Computed values

When Sn3Se2S4 in Cm, no. 8 is calculated with rev-vdW-DF2 (remark: doubtful), the electron effective mass is 0.40 m0.

When the (10-10) surface of Mg3PtAl3Ge2 in P-62m (17.5 Å film) is calculated with hybrid DFT (HSE06) (remark: doubtful: it includes the strain energy of another functional's geometry), the surface energy σ is 0.95 J m⁻².

When InGa3N2Sb2 in R3m, no. 160 is calculated with DFT (PBEsol), the lowest optical phonon frequency at Γ (imaginary shown as negative) is 31.63 cm^-1.

We ran DFT (PBEsol) on a (100)-oriented V6Mo surface in C2/m, no. 12 (17.8 Å film) and found that its computed electronic band gap is 0.00 eV.

When SrTe3 in P-421m, no. 113 is calculated with hybrid DFT (HSE06), the absorption edge at α = 10 μm⁻¹ is 2.036 eV, the power reflection coefficient at 589 nm is 41.70 %, the optical constant n at 589 nm is 4.555, the imaginary refractive index (589 nm) is 0.628, the optical constant n at 193 nm is 1.519 and the imaginary refractive index (193 nm) is 1.887.

When a (100) film of Fe4Pd4Ni5 (about 9 Å thick (on the ordered crystal's own axes), with Pt for the outermost Fe) is calculated with HISS (remark: doubtful: the cells may be in different spin or electronic states, so their differences needn't come from the stated change), the DOS near E_F (about ±0.2 eV) is 0.187 states/eV per atom and the DOS spin polarization near E_F is -9.24 %.

We ran DFT (r2SCAN) on Cu3Au-type MgPt3 and found that its DOS near E_F (about ±0.4 eV) is 0.744 states/eV per atom, its VRH shear modulus G is 88.55 GPa, its Young's modulus (Voigt–Reuss–Hill average) is 232.3 GPa, its single-crystal elastic constant C11 is 287.0 GPa, its single-crystal elastic constant C12 is 164.8 GPa and its single-crystal elastic constant C44 is 113.6 GPa.

When Sc2IrNi2Pt in C2/m, no. 12 is calculated with hybrid DFT (HSE06), the incompressibility is 185 GPa.

When a cadmium-for-aluminum substitution (site 2 of 2) in GaAl6P7 in R3, no. 146 (1 in 12) is calculated with DFT (r2SCAN), the length of lattice vector a is 10.26 angstrom, the c-axis lattice parameter is 9.561 angstrom, the mean dopant–neighbour distance over the 4 closest atoms is 2.529 angstrom and the ΔV_atom/V_atom is 1.494 %.

When Al5InPAs5 in R3, no. 146 is calculated with DFT (r2SCAN), the V/N is 23.3 Å3/atom.

We ran r2SCAN+rVV10 on an indium-for-silicon substitution in CaRhSi in P4/nmm, no. 129 (1 in 8) and found that its energy of substitution is 0.92 eV.

When a tin-for-bismuth substitution in Y2Ge2Bi in P4/mbm, no. 127 (1 in 6) is calculated with DFT (r2SCAN), the length of lattice vector a is 7.648 angstrom, the c-axis lattice parameter is 4.119 angstrom, the mean dopant–neighbour distance over the 4 closest atoms is 2.972 angstrom and the ΔV_atom/V_atom is -0.646 %.

When a zinc-for-silver substitution in HfZrAg in P4/nmm, no. 129 (1 in 8) is calculated with vdW-DF-cx, the DOS near E_F (about ±0.4 eV) is 0.915 states/eV per atom.

We ran DFT (PBEsol) on Cs2InCrBr6 in Fm-3m (remark: not the ground state) and found that its maximum spin magnetic moment on a single atom is 2.918 Bohr magnetons.

When a two-dimensional crystal of BiIn3Sb2Te9 in Cm, no. 8 (2 layers) is calculated with HSE06+D3(BJ) (remark: doubtful), the valence band maximum below the vacuum level is 5.43 eV.

We ran DFT (r2SCAN) on PtPd4AgAu3 in Imm2 and found that its DOS near E_F (about ±0.4 eV) is 0.762 states/eV per atom and its alloy formation enthalpy from the I4/mmm parent compounds PtPd4Ag4 and PtPd4Au4 is -8.647 meV per atom.